| Formula | Space group | Theory | Result |
|---|---|---|---|
| C15H13N3O4 | P21 | r2SCAN+rVV10 | mean Bader charge (C) 0.21 e; mean Bader charge (H) 0.12 e; mean Bader charge (O) -0.85 e; mean Bader charge (N) -0.42 e |
| La8Rh5Cu | I-4 | r²SCAN | mean Bader charge (La) 1.22 e; mean Bader charge (Rh) -1.70 e; mean Bader charge (Cu) -1.22 e |
| TiP2S6 | Fdd2 | r2SCAN+rVV10 | mean Bader charge (Ti) 1.88 e; mean Bader charge (P) 1.36 e; mean Bader charge (S) -0.77 e |
| CuAu5Al | Cmcm | r²SCAN | mean Bader charge (Cu) 0.38 e; mean Bader charge (Au) -0.48 e; mean Bader charge (Al) 2.01 e |
| La2AgC | Cmcm | r²SCAN | mean Bader charge (La) 1.42 e; mean Bader charge (Ag) -0.89 e; mean Bader charge (C) -1.95 e |
| CoPtZn2 | Fm-3m | r²SCAN | mean Bader charge (Co) 0.21 e; mean Bader charge (Pt) -1.10 e; mean Bader charge (Zn) 0.44 e |
| LaTiTaO6 | C2 | r²SCAN | mean Bader charge (La) 2.29 e; mean Bader charge (Ti) 2.33 e; mean Bader charge (Ta) 2.99 e; mean Bader charge (O) -1.27 e |
| Sm2Ni2In | Cmmm | r²SCAN | mean Bader charge (Sm) 1.37 e; mean Bader charge (Ni) -0.95 e; mean Bader charge (In) -0.84 e |
| BaFeF5 | C2/c | r2SCAN+U | mean Bader charge (Ba) 1.77 e; mean Bader charge (Fe) 2.14 e; mean Bader charge (F) -0.78 e |
| K3In4Br8 | C2/m | r2SCAN+rVV10 | mean Bader charge (K) 0.84 e; mean Bader charge (In) 0.82 e; mean Bader charge (Br) -0.73 e |
| Pu2Tc2Ge2C | C2/m | r²SCAN | mean Bader charge (Pu) 1.41 e; mean Bader charge (Tc) -0.01 e; mean Bader charge (Ge) -0.72 e; mean Bader charge (C) -1.36 e |
| Fr2TlF4 | I4/mmm | r²SCAN | mean Bader charge (Fr) 0.92 e; mean Bader charge (Tl) 1.35 e; mean Bader charge (F) -0.80 e |
| CaSb2Te4 | R-3m | r2SCAN+rVV10 | mean Bader charge (Ca) 1.43 e; mean Bader charge (Sb) 0.67 e; mean Bader charge (Te) -0.70 e |
| C6H5FeO5S | C2/c | r2SCAN+rVV10 | mean Bader charge (Fe) 0.79 e; mean Bader charge (H) 0.09 e; mean Bader charge (C) 0.83 e; mean Bader charge (O) -1.19 e; mean Bader charge (S) -0.24 e |
| Ba2Pt4SnAs3 | P-4m2 | r²SCAN | mean Bader charge (Ba) 1.31 e; mean Bader charge (Pt) -0.75 e; mean Bader charge (Sn) 0.62 e; mean Bader charge (As) -0.08 e |
| Ti5Ta5P6 | Amm2 | r²SCAN | mean Bader charge (Ti) 1.19 e; mean Bader charge (Ta) 0.93 e; mean Bader charge (P) -1.76 e |
| SrPt5Si2 | Immm | r²SCAN | mean Bader charge (Sr) 1.43 e; mean Bader charge (Pt) -0.83 e; mean Bader charge (Si) 1.37 e |
| CsAgBr2 | P4/nmm | r2SCAN+rVV10 | mean Bader charge (Cs) 0.85 e; mean Bader charge (Ag) 0.45 e; mean Bader charge (Br) -0.65 e |
| ScRuZn | I4mm | r²SCAN | mean Bader charge (Sc) 1.50 e; mean Bader charge (Ru) -1.24 e; mean Bader charge (Zn) -0.26 e |
| Sr2NpZrS6 | P2_1/c | r2SCAN+rVV10 | mean Bader charge (Sr) 1.56 e; mean Bader charge (Np) 2.03 e; mean Bader charge (Zr) 2.22 e; mean Bader charge (S) -1.23 e |
| NbVMn | Imma | r²SCAN | mean Bader charge (Nb) 0.61 e; mean Bader charge (V) 0.21 e; mean Bader charge (Mn) -0.82 e |
| Ca2GeS4 | Ama2 | r²SCAN | mean Bader charge (Ca) 1.56 e; mean Bader charge (Ge) 1.41 e; mean Bader charge (S) -1.13 e |
| Sr3Cu4Zn2 | C2/m | r²SCAN | mean Bader charge (Sr) 1.26 e; mean Bader charge (Cu) -0.72 e; mean Bader charge (Zn) -0.45 e |
| NaCdSbS3 | C2/c | r²SCAN | mean Bader charge (Na) 0.87 e; mean Bader charge (Cd) 0.99 e; mean Bader charge (Sb) 1.23 e; mean Bader charge (S) -1.03 e |